Computed values

low quartz (SiO$_2$) by diffusion Monte Carlo on cohesion (with LDA's fixed nodes) → E$_{coh}$ (DMC) 6.52 eV/atom [experimental value: cohesive energy 1857 kJ/mol (α-quartz, 298 K, atomisation enthalpy at 25 °C)]
Be$_5$CaP$_4$ (P2$_1$/c) by diffusion Monte Carlo on cohesion (with LDA's fixed nodes) → E$_{coh}$ (DMC) 3.73 eV/atom
BaClF5 (P21/m) by diffusion Monte Carlo on cohesion (with LDA's fixed nodes) → E$_{coh}$ (DMC) 3.11 eV/atom
Zr$_5$Mg$_2$O$_{12}$ (P-1) by diffusion Monte Carlo on cohesion (with LDA's fixed nodes) → E$_{coh}$ (DMC) 7.01 eV/atom